We ran PET-OMat-S (machine-learned potential) on rhombohedral Mg2WGeO6 [R3] and found that its lowest optical phonon frequency at Γ (imaginary shown as negative) is 94.62 cm⁻¹.

When trigonal Bi5PSe3Te3 [P3m1] is calculated with rVV10, the lowest optical phonon frequency at Γ (imaginary shown as negative) is 17.47 cm⁻¹.

We ran RPBE on cubic perovskite KMgF3 [Pm-3m] (+1% biaxial strain in the (110) plane, other dimensions held) and found that its lowest optical phonon frequency at Γ (imaginary shown as negative) is 121.8 cm⁻¹.

We ran GFN1-xTB (tight binding) on SnGe [P63mc] (-2.4% uniaxial strain along [0001]) and found that its lowest optical phonon frequency at Γ (imaginary shown as negative) is 22.11 cm⁻¹.

When trigonal ordered In0.5Ga0.5Sb [P3m1] is calculated with DFT-PBEsol, the lowest optical phonon frequency at Γ (imaginary shown as negative) is 30.90 cm⁻¹.

When Cu2MgSiO4 [P-3m1] is calculated with MACE-MPA-0 (machine-learned potential), the lowest optical phonon frequency at Γ (imaginary shown as negative) is 77.87 cm⁻¹.

When hexagonal TaMn6Al3As3 [P-6m2] is calculated with PET-OMat-S (machine-learned potential), the lowest optical phonon frequency at Γ (imaginary shown as negative) is 77.76 cm⁻¹.

We ran SevenNet-0 (machine-learned potential) on HfNbN2 [P-6m2] (+1% uniaxial strain along [11-20]) and found that its lowest optical phonon frequency at Γ (imaginary shown as negative) is 111.9 cm⁻¹.

We ran PET-OMat-S (machine-learned potential) on tetragonal NaKNiF4 [I4mm] and found that its lowest optical phonon frequency at Γ (imaginary shown as negative) is -65.50 cm⁻¹.

When rhombohedral PbSnSTe [R3m] (at a pressure of 2 GPa) is calculated with DFT-PBE, the lowest optical phonon frequency at Γ (imaginary shown as negative) is 35.84 cm⁻¹.

We ran CHGNet 0.3.0 (machine-learned potential) on rhombohedral TiBiFe2O6 [R3] and found that its lowest optical phonon frequency at Γ (imaginary shown as negative) is 86.24 cm⁻¹.

We ran PBEsol+D3(BJ) on trigonal Na2LiF3 [P-3m1] and found that its lowest optical phonon frequency at Γ (imaginary shown as negative) is 152.2 cm⁻¹.